formula, symmetry, case, functional, remark, result
zinc-blende GaAs, F-43m, "O on As's site next to interstitial H, net spin 0 μB at charge +2 and 1 μB at charge +1", HSE06 hybrid DFT, one charge is never the lowest (negative U), mass-weighted structural difference ΔQ = (Σ mi ΔR_i²)^½ between charge states +2 and +1 4.53 amu^½ Å; peak atomic displacement for the +2/+1 charge-state pair 0.89 Å
near-interfacial H_i defect in the SiO2-on-4H-SiC(11-20) structure, -, "bonded to 1 C + 1 Si at q = +1 and to 2 Si at q = -1, 4H-SiC, 1.5 Å from interface 1", HSE06 hybrid DFT, one site in one model; this method missed its lab check; includes rebonding, "mass-weighted atomic displacement on charge capture or emission, ΔQ (+1/-1) 5.1 amu^½ Å"
sinoite (disilicon dinitride oxide), -, "point defect Bi_Si, N↑ − N↓ equivalent to 0 μB at q = +1 and 1 μB at q = 0", r2SCAN meta-GGA, -, mass-weighted structural difference ΔQ = (Σ mi ΔR_i²)^½ between charge states +1 and 0 3.63 amu^½ Å; peak atomic displacement for the +1/0 charge-state pair 0.35 Å
Zn_Hf near the a-HfO2/a-InGaZn4O7 interface, -, "2.5 Å from interface 1 in a-HfO2, coordinated by 7 O", HSE06 hybrid DFT, one site in one model; involves a charge at which the stack's own anions bond to each other; not converged with the cell's size; this method missed its lab check; includes rebonding, "mass-weighted atomic displacement on charge capture or emission, ΔQ (+2/-2) 24.7 amu^½ Å"
monoclinic zirconium(IV) oxide, -, "point defect Pt_Zr, N↑ − N↓ equivalent to 0 μB at q = -2 and 1 μB at q = -3", r2SCAN meta-GGA, one charge is never the lowest (negative U); one charge would lose its carrier to a band, mass-weighted structural difference ΔQ = (Σ mi ΔR_i²)^½ between charge states -2 and -3 2.44 amu^½ Å; peak atomic displacement for the -2/-3 charge-state pair 0.29 Å
α-quartz silicon(IV) oxide, -, "nearest-neighbor P_Si–Mg_Si pair, N↑ − N↓ equivalent to 1 μB at q = +2 and 0 μB at q = +1", HSE06 hybrid DFT, it has rearranged away from the named sites, mass-weighted structural difference ΔQ = (Σ mi ΔR_i²)^½ between charge states +2 and +1 3.33 amu^½ Å; peak atomic displacement for the +2/+1 charge-state pair 0.44 Å
interstitial H near the interface of pseudomorphic Si on Si0.75Ge0.25(001), -, "Si0.75Ge0.25 side of interface 1, 4.1 Å in, coordinated by 2 Si when charged +1 and by 1 Si when charged -1", HSE06 hybrid DFT, one site in one model; this method missed its lab check; includes rebonding, "mass-weighted atomic displacement on charge capture or emission, ΔQ (+1/-1) 6.1 amu^½ Å"
bixbyite diindium trioxide, -, "point defect Se_O, overall spin moment 1 μB when the defect charge is +3, 0 μB when it is +2, metastable arrangement when it is +3", HISS, it has rearranged away from the named sites; one charge is never the lowest (negative U), mass-weighted structural difference ΔQ = (Σ mi ΔR_i²)^½ between charge states +3 and +2 2.94 amu^½ Å; peak atomic displacement for the +3/+2 charge-state pair 0.17 Å
anatase TiO2, I41/amd, "Ni on Ti's site, net spin 2 μB at charge +2 and 1 μB at charge +1", DD-r2SCAN, the same atoms are lower as another defect, mass-weighted structural difference ΔQ = (Σ mi ΔR_i²)^½ between charge states +2 and +1 2.44 amu^½ Å; peak atomic displacement for the +2/+1 charge-state pair 0.26 Å
interstitial O near the interface of monoclinic ZrO2(001) on amorphous SiO2, -, "4.1 Å into the amorphous SiO2 from interface 1, bonded to 2 Si at charge 0, bonded to 2 Si at charge -2", HSE06 hybrid DFT, one site in one model; a metastable level; includes a wider rearrangement of the stack; the defect moves or rebonds away from this site; not converged with the cell's size; its depth differs with its charge; this method missed its lab check; includes rebonding, "mass-weighted atomic displacement on charge capture or emission, ΔQ (-1/-2) 19.4 amu^½ Å"
4H-carborundum, -, "nearest-neighbor Sc_Si–As_Si pair, first defect on the hexagonal (h) and second on the cubic (k) Si site, net magnetic moment 1 μB when the charge is +1 and 0 μB when it is 0", DD-r2SCAN, -, mass-weighted structural difference ΔQ = (Σ mi ΔR_i²)^½ between charge states +1 and 0 1.09 amu^½ Å; peak atomic displacement for the +1/0 charge-state pair 0.13 Å
monoclinic hafnium(IV) oxide, -, "nearest-neighbor W_Hf–Si_Hf pair, overall spin moment 1 μB when the defect charge is -1, 2 μB when it is -2, metastable arrangement when it is -2", HISS, may be a broken-symmetry spin state, mass-weighted structural difference ΔQ = (Σ mi ΔR_i²)^½ between charge states -1 and -2 1.92 amu^½ Å; peak atomic displacement for the -1/-2 charge-state pair 0.13 Å